LT-PtTiGe, (100)-oriented surface, terminated by half a plane of Pt over TiGe by r2SCAN meta-GGA → tensile surface stress averaged over directions 2.4 N/m